Computed values

cubic Laves phase Zn2Hf
functional: DFT (r2SCAN)
bulk modulus B: 121 GPa

Co8Mo3Ti in P-4m2, +2% equibiaxial strain in (001)
functional: DFT-PBEsol
remark: doubtful
total energy per atom referenced to zero strain: 11.28 meV per atom